Computed values

Compound	Space group	Theory	Lowest optical phonon frequency at Γ (imaginary shown as negative) [1/cm]
Au2P2Se3S	P1, No. 1	r²SCAN+D3(BJ)	54.67